Formula & Symmetry & Case & Method & Theoretical band gap Eg [eV] \\
\hline
PdIn2F5 & P4/mmm & +2% biaxial strain in the (001) plane & AM05 & 0.0 \\
rhombohedral Cl₆InNa₂Sc & R3 & R3 ordered phase, 50% dissimilar pairs & DFT-HSE06 & 3.9 \\
orthorhombic Al₃Mo₄ & Fmmm & - & HISS & 0.0 \\
orthorhombic AlCu₃Nb & Cmcm & ε_[001] = -1.5%, uniaxial & HSE12 & 0.0 \\
monoclinic Ag₂InSn₄ & C2/m & - & DFT-HSE06 & 0.0 \\
monoclinic C₂N₄O₄Te₃ & C2/c & ε_[010] = +1.2%, uniaxial & r2SCAN+D3(BJ) & 0.7 \\
monoclinic S₂Se₄Sn₂Zr & Cm & 1 GPa & DFT (LDA) & 0.2 \\
rhombohedral GaMnRu₂ & R3̄m & ε_biax = +0.75% in the (101̄0) plane & HSE12s & 0.0 \\